Within RPBE, the (301) surface of LiPd6Zn2 (space group P42/mnm) is found to have a RPBE adsorption energy of H of -0.44 eV, a DFT-RPBE OOH adsorption energy of 3.463 eV and a ΔE(*H) − ΔE(*OOH) (GGA-RPBE) of -3.90 eV.